Simulation summary

Hf1 N3 Ta1 in Pnma, No. 62 by r2SCANh -> D_calc 12.79 g cm⁻³, ΔE vs. competing phases 96 meV/atom
LaNi2Ag3Sb4 in Cm, no spin by r2SCAN+rVV10 -> D_calc 8.37 g cm⁻³, cohesive energy per atom 3.77 eV/atom, N(E_F) 0.434 per eV per atom